- gas-phase reaction Pb(NEt2)2 → Pb(NHEt)(NEt2) + C2H4: PBE0-D3(BJ) modulus of the imaginary harmonic frequency of the transition structure 1242 cm-1, C···H separation in the TS structure for the bond undergoing scission 1.648 Å, N···C separation in the TS structure for the bond undergoing scission 1.516 Å, d(N-H) of the forming bond in the transition state 1.179 Å
- gas-phase reaction SiMe4 + HF → SiMe3F + CH4: ωB97M-V//PBE0-D3(BJ) ΔH_298K for the reaction -152.7 kJ/mol, free energy change ΔG for the reaction at 298 K, 1 bar -155 kJ/mol, free energy change ΔG for the reaction at 500 K, 1 bar -156 kJ/mol, free energy change ΔG for the reaction at 700 K, 1 bar -156 kJ/mol
- reaction SnCl3(O2CH)(g) + e⁻ → SnCl2(O2CH)⁺(g) + Cl⁻(g) + e⁻: r²SCAN-D4//ωB97X-D3(BJ) (remark: not checked against measurements) thermochemical reaction threshold ΔE(0 K) 7.89 eV
- bulk HfO2 (space group P21/c), etch reaction HfO2(s) + 4 CH3SH(g) → Hf(SCH3)4(g) + 2 H2O(g): HSE06-D3(BJ)//r²SCAN+rVV10 (remark: only r2SCAN+rVV10 has a lab check's verdict) energy of the overall reaction per atom removed 3.50 eV
- amorphous In-Ga oxide (In:Ga = 1:5), O atom (bonded to 3 Ga; 2.96 Å from the defect) at interstitial H (charge -1; as a hydroxyl; nearest metals Ga at 2.5 Å, Ga at 2.5 Å, Ga at 2.7 Å, Ga at 3.0 Å and Ga at 3.1 Å): r²SCAN (remark: such values missed their lab check; a learned potential made the glass; metals trap two of the electrons, and in HSE06 such forms are almost never as stable as charge +1; includes a lasting rearrangement of the glass; the sign means little, as η is near 1) electric quadrupole coupling constant C_Q of the O-17 nucleus -4.13 MHz, quadrupolar asymmetry parameter η_Q 0.95
- adsorbed CH3C(O)CHC(CH2)O on Mo(321): RPBE//rev-vdW-DF2 (remark: the same calculation in rev-vdW-DF2 missed its lab check) formation energy referenced to gas-phase CH4, H2O and H2 4.60 eV
- Mg-V co-doped wurtzite AlN with 16.7% Mg and 8.33% V on the cation sites, σ = 0, monodomain, single SQS configuration, Al36Mg8V4N48: PBEsol (remark: not checked against measurements) piezoelectric stress constant e33 1.71 C/m2, piezoelectric stress constant e31 -0.58 C/m2, piezoelectric stress constant e15 -0.27 C/m2, effective piezoelectric stress coefficient e31,f of a clamped film -1.27 C/m2
- the aqueous reaction H2O2 + Sn(OH)3(OGa(OH)2(H2O)) → Ga(OH)2(OOH)(H2O) + Sn(OH)4, undissociated molecules at 1 mol/L in pure water, no explicit solvent: LC-ωPBE-D3(BJ)/SMD//B3LYP-D4 (remark: checked against only a few measurements) ΔG at 25 °C 11.8 kJ/mol
- reduced-density amorphous InGaZnO4 (ρ = 5.24 g cm⁻³), O atom (bonded to 2 In and 1 Zn; 3.59 Å from the defect) at interstitial H (charge -1; as a hydroxyl; nearest metals In at 2.4 Å, In at 2.5 Å, Zn at 2.6 Å, Zn at 2.8 Å and Ga at 3.1 Å): r²SCAN (remark: such values missed their lab check; a learned potential made the glass; metals trap two of the electrons, and in HSE06 such forms are almost never as stable as charge +1; includes a lasting rearrangement of the glass) electric quadrupole coupling constant C_Q of the O-17 nucleus 5.95 MHz, quadrupolar asymmetry parameter η_Q 0.07
- low-cristobalite SiO2 (101) facet terminated by single silanols at 4.9/nm², N atom (in C16H41HfN4; bonded to H, 2 C and Hf; donating an H bond to O) of reacted Hf(NEt2)4 (turned into C16H41HfN4 (with H from the slab, on O)), surface concentration Γ = 0.61 nm⁻²: r²SCAN on r²SCAN+rVV10 geometries (remark: other products may be lower) Q_Bader of N (ground state) -1.19 e, net Bader charge of the core-ionized nitrogen atom, core-hole charge included -1.18 e, Bader electron gain ΔN of the adsorbate in response to core ionization (overestimates the transferred charge) 0.08
- CuAu-ordered GaAlAs2 (space group P-4m2), interstitial Ta, an ordered alloy: DD-RSH-CAM (remark: a lower state may be missing; this method missed its lab check on levels) zero-phonon line (ZPL) for electron capture at q = +2 1.06 eV, Franck–Condon shift for electron capture at charge +2 0.17 eV, mean energy of the phonons coupled to electron capture by a center of charge +2 26 meV, lower bound to the Huang-Rhys S factor for electron capture at a centre in charge state +2 6.7, classical nonradiative multiphonon (NMP) barrier for electron capture in charge state +2 1.15 eV, emission maximum assuming radiative electron capture by a center of charge +2 0.89 eV
- tetragonal BMo2 (space group I4/mcm, #140), DFT-r2SCAN optimised crystal structure: r²SCAN (remark: the lattice has imaginary phonons at 295 K in one or more functionals) G/A (ballistic) across (001) 1.06 ×10¹⁵ S/m², G/A (ballistic) across (100) 0.881 ×10¹⁵ S/m², G/A (ballistic) across (110) 0.931 ×10¹⁵ S/m², G/A (ballistic) across (101) 1.01 ×10¹⁵ S/m², G/A (ballistic) across (111) 1.00 ×10¹⁵ S/m²